Computed values

1. TiCrC2 (space group R-3m), -1.2% uniaxial strain along [0001]: PET-OMat-S (machine-learned potential) lowest zone-center optical phonon frequency (negative if imaginary) 146.5 cm-1
2. copper chloride CuCl (space group I41/amd, #141): DFT (PBEsol) lowest zone-center optical phonon frequency (negative if imaginary) -73.16 cm-1
3. ErFeNiSi2 (space group I-4m2): MACE-MPA-0 (machine-learned potential) lowest zone-center optical phonon frequency (negative if imaginary) 123.8 cm-1
4. barium bismuth tantalum oxide Ba2BiTaO6 (space group I4/m, #87): DFT (r2SCAN) lowest zone-center optical phonon frequency (negative if imaginary) -25.98 cm-1
5. sodium gold telluride NaAuTe (space group P63/mmc, #194), uniaxial [0001] strain of +1%: MACE-MPA-0 (machine-learned potential) lowest zone-center optical phonon frequency (negative if imaginary) 13.38 cm-1
6. titanium zirconium oxide TiZr3O8 (space group C222, #21): DFT (PBE) lowest zone-center optical phonon frequency (negative if imaginary) 101.7 cm-1
7. Al2NP (space group P3m1, #156), external pressure of 10 GPa: DFT (r2SCAN) lowest zone-center optical phonon frequency (negative if imaginary) 72.17 cm-1
8. L12 SnPt3: DFT (PBE) lowest zone-center optical phonon frequency (negative if imaginary) 83.46 cm-1
9. intermetallic Ti6GaSn (space group P-6m2, #187): SevenNet-l3i5 (machine-learned potential) lowest zone-center optical phonon frequency (negative if imaginary) 101.3 cm-1
10. In2PAs (space group P-4m2), +2.25% shear strain between [001] and [100]: SevenNet-l3i5+D3(BJ) (machine-learned potential) lowest zone-center optical phonon frequency (negative if imaginary) 59.79 cm-1
11. D019 GaTi3, uniaxial [11-20] strain of +1.5%, laterally clamped: PET-MAD-S 1.6+D3(BJ) (machine-learned potential) lowest zone-center optical phonon frequency (negative if imaginary) 128.7 cm-1
12. Cd2RbAsTe (space group I-4m2, #119): PET-OMAD-S (machine-learned potential) lowest zone-center optical phonon frequency (negative if imaginary) -25.29 cm-1
13. tantalum tungsten titanium carbide Ta3WTiC5 (space group Imm2, #44): PET-MAD-S 1.6 (machine-learned potential) lowest zone-center optical phonon frequency (negative if imaginary) -57.60 cm-1
14. Zn3Mg3S5Te (space group P3m1, #156): PET-OMAD-S (machine-learned potential) lowest zone-center optical phonon frequency (negative if imaginary) 27.82 cm-1
15. Sn3GeSi (space group R3m, #160): GFN1-xTB (tight binding) lowest zone-center optical phonon frequency (negative if imaginary) 21.06 cm-1
16. intermetallic MoOs2Al (space group Fm-3m, #225): DFT (PBE) lowest zone-center optical phonon frequency (negative if imaginary) 173.3 cm-1
17. SnGeSi6 (space group P-42m), at 1.5 GPa: DFT (PBE) lowest zone-center optical phonon frequency (negative if imaginary) 76.52 cm-1
18. Cd2AsCl (space group P3m1, #156): PW91 lowest zone-center optical phonon frequency (negative if imaginary) 30.35 cm-1
19. CrF2 (space group P21/c), +1.2% biaxial strain in the (100) plane: r2SCAN+rVV10 lowest zone-center optical phonon frequency (negative if imaginary) 43.84 cm-1
20. NaLaSbI (space group P4/mmm): PET-OMat-S (machine-learned potential) lowest zone-center optical phonon frequency (negative if imaginary) 36.23 cm-1
21. tungsten molybdenum oxide W2MoO9 (space group Cmmm, #65): PET-MAD-S 1.6 (machine-learned potential) lowest zone-center optical phonon frequency (negative if imaginary) -351.9 cm-1
22. Pd2Si (space group Fm-3m), +0.5% biaxial strain in the (001) plane: PET-OMat-S (machine-learned potential) lowest zone-center optical phonon frequency (negative if imaginary) 180.3 cm-1
23. indium gallium aluminum antimonide In3Ga2AlSb6 (space group P3m1, #156): PET-MAD-S 1.6 (machine-learned potential) lowest zone-center optical phonon frequency (negative if imaginary) 25.76 cm-1
24. ZnIn2Te4 (space group I-4): DFT (LDA) lowest zone-center optical phonon frequency (negative if imaginary) 50.14 cm-1